Computed values

Task: estimate the DFT-r2SCAN result for InB3P4 [P-4m2].
Answer: ΔEf -0.18 eV/atom

Task: estimate the MACE-MPA-0 (machine-learned potential) result for TlPtAsO6 [P312, #149].
Answer: ΔEf -0.99 eV/atom

Q: What does DFT-PBEsol give for Ba2Cu2Cd2Te5 [C2/m]?
A: The ΔEf is -0.76 eV/atom.

Task: estimate the DFT-r2SCAN result for TiRu3Al5 [Imm2].
Answer: ΔEf -0.37 eV/atom

Task: estimate the r²SCAN+rVV10 result for YScAu2Ge2 [P3m1, #156] (remark: doubtful: it includes the strain energy of another functional's geometry).
Answer: ΔEf -0.87 eV/atom

Task: estimate the DFT (LDA) result for Ti5WRu4 [P4/mmm, #123] (remark: doubtful: it includes the strain energy of another functional's geometry).
Answer: ΔEf -0.58 eV/atom

Task: estimate the PET-OMAD-S (machine-learned potential) result for GaAl4N5 [Imm2, #44].
Answer: ΔEf -1.30 eV/atom

Task: estimate the OFR2 result for NbIrAgAl [P42/mmc].
Answer: ΔEf -0.19 eV/atom

Q: What does DFT-r2SCAN give for Hg2Be3Se3Te2 [Cm, #8]?
A: The ΔEf is -0.45 eV/atom.

Q: What does DFT-HSE06 give for carbon diselenide [Pbcn, #60] (remark: doubtful: it includes the strain energy of another functional's geometry)?
A: The ΔEf is 0.72 eV/atom.

Task: estimate the PET-OMat-S (machine-learned potential) result for Cd2ZnS2Te [P3m1, #156].
Answer: ΔEf -0.53 eV/atom

Q: What does PBE+U give for Gd3Al2Ge2 [Cmcm, #63]?
A: The ΔEf is -0.55 eV/atom.

Q: What does PET-OMAD-S (machine-learned potential) give for AgIn5 [P4/mmm, #123]?
A: The ΔEf is 0.00 eV/atom.

Task: estimate the PET-MAD-S 1.6 (machine-learned potential) result for zinc nitride fluoride [Fd-3m, #227].
Answer: ΔEf -0.88 eV/atom

As measured, MgGeO3 (phase not stated) has a formation enthalpy of -1208.3 kJ/mol, or -2.5046 eV/atom (298 K).
Task: estimate the DFT-r2SCAN result for magnesium metagermanate [P2_1/m, #11] (remark: doubtful: it includes the strain energy of another functional's geometry).
Answer: ΔEf -2.34 eV/atom

Q: What does DFT-r2SCAN give for Rh4NiCu [P3m1, #156]?
A: The ΔEf is 0.07 eV/atom.